{"formula": "tetragonal MgCdS2", "sg": "No. 115", "xc": "r2SCAN", "ab-plane effective electron mass [m_0]": 0.25, "c-axis electron effective mass [m_0]": 0.27}